{"formula": "O adsorbed on clean Nb(110), coverage 1.1 nm⁻²", "case": "surface area of 0.92 nm² per cell", "xc": "r2SCAN+rVV10", "remark": "from a provisional projection", "mean O-Nb ICOHP for added oxygen bonded to 3 Nb [eV]": -4.37, "⟨ICOBI⟩(O–Nb), added O, CN_Nb = 3": 0.59}
{"formula": "initially bare NbN(100) after substitution of 1.3 N/nm² by O", "case": "surface area of 0.78 nm² per cell", "xc": "r2SCAN+rVV10", "remark": "a rebuilt layer, which a real surface needn't reach; from a provisional projection", "mean O-Nb ICOHP for added oxygen bonded to 1 Nb [eV]": -12.02, "⟨ICOBI⟩(O–Nb), added O, CN_Nb = 1": 2.00}